First-principles data

At the r2SCAN meta-GGA level, an O atom (bonded to 2 In and 1 Zn; 2.52 Å from the defect) at an O vacancy holding two H (charge 0; as two H on metals; the missing O was bonded to 2 In and 1 Ga; nearest metals Ga at 1.7 Å, In at 2.0 Å, In at 2.4 Å, Ga at 3.3 Å and Zn at 3.8 Å) in amorphous InGaZnO4 with a low mass density of 4.75 g cm⁻³ (remark: not checked against measurements; a learned potential made the glass; with the core hole its sign may differ) shows an initial-state ΔBE(O 1s) vs. the O mean in the defect-free film of 0.13 eV and an initial-state O 1s core-level shift (CLS) from the same atom's binding energy in the pristine structure of -0.20 eV.